Ru(dmbd) adsorbed on Ru(0001), dmbd: 2,3-dimethylbutadiene / r2SCAN+rVV10//rev-vdW-DF2 (remark: the same calculation in rev-vdW-DF2 missed its lab check) / formation energy (against Ru(s), CH4(g) and H2(g)): 5.17 eV
interstitial oxygen in amorphous InGaZnO4 quenched at 270 K/ps, at a site where it rests at charge 0 as a peroxide ion, with O bonded to Ga at 1.84 Å, Zn at 2.01 Å, and O bonded to In at 2.13 Å, Fermi level at the conduction band minimum, against ½O2 / hybrid DFT (HSE06) (remark: a learned potential made the glass; not checked against measurements, and a related check on crystals missed; a single hole may be bound too weakly; one site in one model; a lower form of another sort isn't counted) / formation energy (charge -1): 0.38 eV
atomic O coadsorbed with 1.1 preadsorbed C6H6 per nm² on Mo(110), 1.75 nm² surface supercell / RPBE//rev-vdW-DF2 (remark: the same calculation in rev-vdW-DF2 missed its lab check on clean surfaces) / formation energy (against H2O(g) and H2(g)): -1.41 eV
CC(O)O adsorbed on Rh(211) / RPBE//rev-vdW-DF2 (remark: the same calculation in rev-vdW-DF2 missed its lab check) / formation energy (against CH4(g), H2O(g) and H2(g)): 3.76 eV